DFT results

compound	space group	system	functional	remark	result
monoclinic Hf2S4Se4TaV	C2/m	-	vdW-DF	-	electronic DOS in a window of about ±0.4 eV centered on the Fermi energy 0.374 states/eV per atom; spin polarization around the Fermi energy 65.80 %; largest on-site spin moment 1.713 Bohr magnetons
trigonal Mo2S8TaW	P3m1	(0001) biaxial strain, ε = +1.5%	rVV10	-	electronic DOS in a window of about ±0.4 eV centered on the Fermi energy 0.194 states/eV per atom; total energy per atom referenced to zero strain 6.516 meV/atom; average in-plane normal stress (+ tensile, − compressive) 3.649 GPa
Zn3IrSn8	Pm-3m	-	optB88-vdW	-	electronic DOS in a window of about ±0.4 eV centered on the Fermi energy 0.535 states/eV per atom
Pt2InF8	C2/m	+2% biaxial strain in the (010) plane	HISS	-	electronic DOS in a window of about ±0.4 eV centered on the Fermi energy 0.166 states/eV per atom
IrInO4	I41md	-	hybrid DFT (HSE06)	-	electronic DOS in a window of about ±0.4 eV centered on the Fermi energy 0.218 states/eV per atom; isotropic shear modulus μ (Hill approximation) 72.25 GPa; Hill-averaged Young's modulus 195.2 GPa; C11 411.7 GPa; C12 44.34 GPa; C13 166.4 GPa
ZrTi2SnS8	P2/m	-0.75% biaxial strain in the (001) plane	GFN1-xTB (tight binding)	doubtful: it relaxed to a cell whose proportions differ from the given one's by over 8%	electronic DOS in a window of about ±0.4 eV centered on the Fermi energy 0.862 states/eV per atom; total energy per atom referenced to zero strain 0.726 meV/atom; average in-plane normal stress (+ tensile, − compressive) -0.964 GPa
monoclinic Hf2In3Mg6Zr	C2/m	pressure: 8 GPa	r2SCAN+rVV10	-	electronic DOS in a window of about ±0.4 eV centered on the Fermi energy 0.383 states/eV per atom
orthorhombic MnNiO2	Cmmm	same cell size and shape as MgNiO2	DFT (r2SCAN)	-	electronic DOS in a window of about ±0.4 eV centered on the Fermi energy 0.466 states/eV per atom; spin polarization around the Fermi energy 19.83 %; highest Γ-point phonon frequency of the simulation cell 558.3 1/cm; largest on-site spin moment 4.210 Bohr magnetons
orthorhombic Ag3AuCa4P4	Imm2	-	DFT (LDA)	-	electronic DOS in a window of about ±0.4 eV centered on the Fermi energy 0.167 states/eV per atom
hexagonal AlB2	P6/mmm	-	LAK	-	electronic DOS in a window of about ±0.4 eV centered on the Fermi energy 0.116 states/eV per atom
rhombohedral CdMg3Pd6Si2	R3m	-	BEEF-vdW	-	electronic DOS in a window of about ±0.4 eV centered on the Fermi energy 0.289 states/eV per atom
tetragonal Ag3Ba2LiY2	I4mm	-	DFT-PBEsol	-	electronic DOS in a window of about ±0.4 eV centered on the Fermi energy 0.866 states/eV per atom; isotropic shear modulus μ (Hill approximation) 16.93 GPa; Hill-averaged Young's modulus 43.95 GPa; highest Γ-point phonon frequency of the simulation cell 296.6 1/cm; alloy formation enthalpy from the P4/mmm parent compounds BaYAg2 and BaYLi2 -14.27 meV/atom; Hill-averaged Poisson ratio 0.298
monoclinic Co2MnNi2	C2/m	-	hybrid DFT (HSE06)	-	electronic DOS in a window of about ±0.4 eV centered on the Fermi energy 0.284 states/eV per atom; spin polarization around the Fermi energy -23.70 %; largest on-site spin moment 4.062 Bohr magnetons
monoclinic SiZr	P21/m	-	DFT (LDA)	-	electronic DOS in a window of about ±0.4 eV centered on the Fermi energy 0.321 states/eV per atom
rhombohedral AuNi5Sn6	R-3	(0001) biaxial strain, ε = -2.25%	DFT-PBEsol	-	electronic DOS in a window of about ±0.4 eV centered on the Fermi energy 0.471 states/eV per atom; total energy per atom referenced to zero strain 10.18 meV/atom; average in-plane normal stress (+ tensile, − compressive) -3.980 GPa
tetragonal Co2MoW5	P-4m2	-	HSE12s	-	electronic DOS in a window of about ±0.4 eV centered on the Fermi energy 0.412 states/eV per atom; spin polarization around the Fermi energy -2.82 %; largest on-site spin moment 2.609 Bohr magnetons